Computed values

La$_{2}$Ge$_{2}$Se (R$\bar{3}$m, #166) | DFT-r2SCAN | lattice parameter along the a axis 4.356 Å | c lattice constant 23.81 Å | mass density 6.392 g/cm^3 | average distance from each atom to its closest neighbor 2.900 Å | min. Se–1NN distance 3.147 Å | longest Se–X distance (X = first-shell neighbor) 3.147 Å
PbCdSn2S4 (C2/m) | DFT-PBEsol | Debye temperature derived from elastic moduli 237.7 K